Calculated properties

When the reaction Al(CH3CH(CH2)CH3)2(Cp)* → Al(CH3CH(CH2)CH3)2* + (Cp)* on Al-terminated NiAl(100) is calculated with optB88-vdW//rev-vdW-DF2 (remark: the same calculation in rev-vdW-DF2 missed its lab check; a bond is so stretched that an adsorbate may be little more than its pieces; an adsorbate's ring lies on the surface, and has nearly left its metal; the barrier may be far too high, as the path may not begin at the reactant's lowest pose; the path may not begin at the reactant's pose), the activation energy from the adsorbed reactant is 1.33 eV.
We ran optB88-vdW//rev-vdW-DF2 on AlH2(hfac) adsorbed on Al/Cu-terminated θ-CuAl2(101) (hfac: hexafluoroacetylacetonate) (remark: the same calculation in rev-vdW-DF2 missed its lab check on binding energies) and found that its adsorption free energy in the harmonic approximation at 200 °C and 10 Pa is -0.68 eV, its adsorption free energy in the harmonic approximation at 300 °C and 10 Pa is -0.37 eV and its adsorption free energy in the harmonic approximation at 400 °C and 10 Pa is -0.06 eV.
We ran PBEsol on HSE06 geometries on a Sn–Be defect pair (Sn_C–Be_C) in carbon (space group #227) (charge +1, spin 1/2, about Cs symmetry, nucleus: Sn with 6 C at 1.97 to 2.28 Å and 1 Be at 2.08 Å, part of the defect, 2.0 Å from the atom with the most spin) and found that its Voronoi atomic spin population ρ is 0.028 electrons.
We ran DFT-r2SCAN on vacancy-assisted Au migration in niobium trialuminide (space group #139) (on Al's site, paired with a vacancy of Al, rich limits set by the pure elements or spontaneous vacancies, ignoring other compounds) (remark: this method missed its lab check; diffusion in real samples may be far faster) and found that its Q with thermal equilibrium vacancies (Nb-rich limit) is 3.59 eV and its Q with thermal equilibrium vacancies (Al-rich limit) is 4.23 eV.
We ran TASK on r2SCAN+rVV10 geometries on a shorted capacitor of wurtzite Al0.75Y0.25N (0001) between Hf(0001) electrodes (8 cation planes thick, ordered alloy with zigzag chains of the rarer cation, hcp Hf strained to fit the film, single domain) (remark: the same calculation in HSE06 missed its lab check; the electrode is strained by up to 5.0%; an interface reacted) and found that its E_C − E_F at the interface that the polarisation points away from is 1.04 eV, its electron Schottky barrier height with polarization pointing toward the interface is 1.57 eV, its hole Schottky barrier height with polarization pointing away from the interface is 3.27 eV and its hole Schottky barrier height with polarization pointing toward the interface is 2.74 eV.
When Mo2N deposited by thermal ALD (MoI4 pulse, then (CH3)2NNH2 pulse) on Mo/N-terminated β-Mo2N(001) (doses: 10 Pa for 2 s then 100 Pa for 10 s, with 5 s purges) is calculated with a mean-field microkinetic model on optB88-vdW//rev-vdW-DF2 (worse than guessing on published processes) (remark: this model missed its lab check; the model lacks some of a nitride's states, so a lack of growth may be false; growth from the precursor alone may be false; saturation is unsure, as dense layers rebuild the surface; no growth of Mo2N, with solid C favoured; that may be false, as this functional puts deposition too far uphill; not yet steady), the net Mo GPC at 200 °C is 0.00 atoms/nm² and the net N GPC at 200 °C is 0.043 atoms/nm².
We ran ωB97M-V/C-PCM//B3LYP-D4 on hydrolysis of SiF3–NHCH3 (a cluster mimicking SiCN) at the Si–N bond promoted by H3PO4(aq) (3 further explicit waters, etchant at 1 mol/L, associative path) (remark: this method missed its lab check) and found that its ΔG(TS4) vs. separated reactants (Si-O breaks, H transfer, 25 °C) is -13.0 kJ/mol, its Gibbs free energy change from the separated reactants to the fourth intermediate (an adduct) at 25 °C is -47.9 kJ/mol, its relative free energy ΔG of the Si–N bond-breaking transition state TS5 at 25 °C (separated reactants taken as zero) is -7.5 kJ/mol and its G(product complex) − G(separated reactants) at 25 °C is -65.3 kJ/mol.
When the reaction Mo(CH2CHCH2)Cp(CO)2* + H* → MoCp(CO)2* + CH3CHCH2* on Mo(111) is calculated with harmonic transition-state theory on rev-vdW-DF2 (remark: this method missed its lab check on barriers; the saddle is only one stage's, and another may be higher; the barrier may be far too high, as the path may not begin at the reactant's lowest pose; DFT didn't follow the whole path), the log10 of the forward rate constant in site⁻¹ s⁻¹ at 200 °C and unit coverages is -2.0, the log10 of the forward rate constant in site⁻¹ s⁻¹ at 300 °C and unit coverages is 0.7, the log10 of the forward rate constant in site⁻¹ s⁻¹ at 400 °C and unit coverages is 2.6 and the log10 k_b (s⁻¹ per site, unit coverages) at 300 °C is -2.2.
When an isolated Mo adatom on Al(111) with 25% Zr in the top layer is calculated with transition-state theory on r2SCAN+rVV10 (remark: not checked against measurements; the adatom is metastable, as it's lower once it enters or rearranges the surface; functionals disagree on its spin; the added element's arrangement is assumed), the adatom hop rate per path along the easy diffusion direction at 25 °C is 1.7e+10 s⁻¹ and the adatom hop rate per path along the easy diffusion direction at 100 °C is 4.7e+10 s⁻¹.
When the band of the O-H stretch of OH bonded to Hf (the 2nd highest in wavenumber of 3 such; one mode per cell) at the reacting site before the step Hf-O-H* + GaMe3 → Hf-O-GaMe2* + CH4 (earlier: HfCl4 binds at O-H and loses Cl as HCl, then H2O replaces the grafted group's Cl with OH, releasing HCl (three times)) on (101)-oriented alpha-cristobalite SiO2 with 4.9 Q3 Si-OH surface sites per nm² (1.6 nm² cell) is calculated with DFT-PBEsol, the avg. bond length (stretching bonds) is 0.969 Å.
When a free-standing (011) film of 8 cation layers cut from polar orthorhombic (Pca21) Hf0.5Zr0.5O2 (polar axis c, Hf and Zr in alternate planes, at -3% biaxial strain, with 1 × (OH⁻ added on the positive face and H⁺ added on the negative face) per 35 Å² cell) is calculated with r2SCAN+rVV10 (remark: not checked against measurements; it may have no barrier to the lower form; only metastable), the diagonal component of the surface stress tensor along the 5.09 Å cell edge (tension positive) is 3.66 N/m, the tension-positive surface stress at right angles to the cell's 5.09 Å side is 8.37 N/m and the absolute value of the shear surface stress τ_xy with x parallel to the 5.09 Å lattice vector is 0.49 N/m.
When the dissociation of adsorbed Ir(CH2CHCH2)(CO)3 to adsorbed Ir(CH2CHCH2)(CO)2 and CO on the Ir(111) surface with NH preadsorbed at a coverage of 5.6 nm⁻² (1.61 nm² cell) is calculated with rev-vdW-DF2 (remark: this method missed its lab check on clean surfaces' barriers; the layer has a lower arrangement that the search missed; the layer rearranges into a higher form than its reference, and a lower one may exist; the search may have missed a lower arrangement of the layer; the clean surface's value is doubtful; it binds differently on the clean surface), the change in transition-state energy from the clean surface, with both energies relative to the gas is 1.02 eV.
When a C atom (in CH2Ga; bonded to 2 H and Ga, and to Ga of the surface) of the adsorbed product of the step O-GaMe2* → O-Ga(CH2)* + CH4 (earlier: GaMe3 binds at O-H and loses Me as CH4) on hydroxylated (010) surface of β-Ga2O3 with OH densities of 5.8 nm⁻² (terminal) and 5.8 nm⁻² (bridging) (coverage 0.73 per nm²) is calculated with r2SCAN on r2SCAN+rVV10 geometries (remark: the product may have lower forms), the atoms-in-molecules (AIM) charge on C in the ground state is -0.71 e, the Bader charge of C with the core hole (hole charge included) is -1.30 e and the increase in the adsorbate's Bader electron population with the core hole (an overestimate of the charge transfer) is 0.45.
We ran HISS on O_i point defect near the interface of a-HfO2 on a-In2O3 (3.1 Å into the amorphous HfO2 from interface 1, bonded to 3 Hf at charge 0, bonded to 3 Hf at charge -2, Fermi level at the VBM of amorphous In2O3, against O2 molecules) (remark: one site in one model; not converged with the cell's size; its depth differs with its charge; not checked against measurements) and found that its formation energy for a defect charge of -1 is 2.29 eV.
When Ti on Si's site next to interstitial H in 4H-SiC (space group P63mc) (in its lowest form at each charge) is calculated with DFT-HSE06 (remark: not checked against measurements), the relaxation volume for q = -1, E_F at the VBM is 7.8 Å3, the relaxation volume for q = -1, E_F at the CBM is 7.5 Å3, the change in formation energy per unit tensile biaxial strain in the (001) plane for charge state -1 with the Fermi level at the valence band maximum is -192 meV/%, the dE_f/dε for uniaxial stress ∥ [100] (ε > 0 in tension, q = -1, E_F = E_VBM, min. over orientations) is -77 meV/% and the formation energy change per unit tensile strain under [100] uniaxial stress, highest value over orientations, q = -1, E_F at the valence band maximum is -75 meV/%.
When perovskite BaZrO3 with 2 Nb substituting for Zr and 1 Ba vacancy per 8 formula units (lowest arrangement found, stress-free, space group R-3m, pseudocubic axes a ≤ b ≤ c) is calculated with DFT (LDA) (remark: the same calculation in PBEsol on the r2SCAN+rVV10 structure missed its lab check), the optical dielectric constant along the a axis is 5.10, the high-frequency relative permittivity ε_∞ in the b direction is 5.10 and the ε_∞ (E ∥ c) is 5.10.
We ran DFT-HSE06 on an Al atom (bonded to 4 N at 1.80 to 2.00 Å; 1.8 Å from the defect's centre; 1.3 Å into the Al0.25Ga0.75N from the interface at the N face (000-1) of Al0.25Ga0.75N) at an N dangling bond (backed by two Al and one Ga) (charge -1; 0.9 Å into the Al0.25Ga0.75N from the interface at the N face (000-1) of Al0.25Ga0.75N) in a stack of polar-oriented Al0.25Ga0.75N with Si3N4 overlayers (remark: one small model of the interface) and found that its ground-state IAO charge of Al is 1.09 e.
We ran DFT-r2SCAN on vanadium (V, which isn't a vacancy) on Zr's site in monoclinic ZrO2 (space group P21/c) (net spin 1 μB at charge +2 and 0 μB at charge +1) (remark: the same atoms are lower as another defect; one charge would lose its carrier to a band; the host itself traps this carrier about as well; this method missed its lab check) and found that its double donor level (+2/+1) above E_v is -0.17 eV and its double donor level (+2/+1) below E_c is 4.32 eV.
We ran rev-vdW-DF2 on Si2H6* dissociation to SiH3SiH2* and H* on the Ni/Si-terminated NiSi(111) surface at a preadsorbed PF3 coverage of 2.6 nm⁻² (1.16 nm² cell) (remark: not checked against measurements) and found that its ΔE of reaction with adsorbates at infinite separation is -1.25 eV.
We ran TASK on r2SCAN+rVV10 geometries on 2H-WS2 (P63/mmc) with I on 6.25% of the S sites (2.3×10²¹ cm⁻³) (bulk layered crystal, periodic array of neutral dopants, at the undoped r2SCAN+rVV10 lattice, no spin-orbit coupling) (remark: not checked against measurements) and found that its relative band velocity at E_F (doped/undoped, with the dopant-array band-folding correction) is 1.07, its unfolded spectral weight at the Fermi level is 79 %, its projection of the band onto I atoms at the Fermi surface is 6.3 % and its replaced-atom character of the undoped band at the Fermi surface is 2.6 %.
When an N atom (in C3H10AlN2O; bonded to H, N and Al; accepting an H bond from N) of the adsorbed product of the step N-AlMe(OiPr)* + N2H4 → N-Al(OiPr)(NHNH2)* + CH4 (earlier: AlMe2(OiPr) monomer binds at N-H and loses Me as CH4) on AlN(10-10), with one NH2 on each top Al and one H on each top N (coverage 1.08 per nm²) is calculated with HSE06 ΔSCF on r2SCAN+rVV10 geometries (remark: its lab check passed, but had no case like this; the product may have lower forms), the BE(N 1s) relative to E_vac of the surface prior to adsorption (single-line experimental calibration) is 402.78 eV and the N 1s CLS relative to the substrate component is 1.84 eV.
We ran DFT (LDA) on the polar Pca2₁ phase of Hf0.5Zr0.5O2 with 12.5 cat.% Y and F on 6.25% of anion sites (stress-free, one quasi-random Hf14Zr14Y4O60F4 cell, uniform polarization reversal through the tetragonal structure) (remark: not checked against measurements; the tetragonal structure is distorted) and found that its activation barrier for ferroelectric switching is 35.6 meV per formula unit, its energy of the switched state referenced to the as-built state, dopants staying on the same sites is 1.5 meV per formula unit and its spontaneous polarization P_s (half the switched charge along c) is 49.0 μC/cm2.
We ran r2SCAN on rescaled RPBE geometries on S in an interstitial position (S_i) in nickel (space group #225) (ferromagnetic, most stable site, S next to 6 Ni, S taken from S2 gas) (remark: not checked against measurements; this functional tends to overestimate metals' moments) and found that its solution energy without ZPE correction is 1.88 eV and its E_sol incl. RPBE ZPE is 1.94 eV.
When an O atom (bonded to 1 In and 2 Zn at 1.92 to 2.05 Å) in amorphous In-Zn oxide (In:Zn = 1:3) (defect-free, quenched sample 7) is calculated with LAK on r2SCAN geometries (remark: such values missed their lab check; a learned potential made the glass), the NQCC C_Q for ¹⁷O is 3.35 MHz.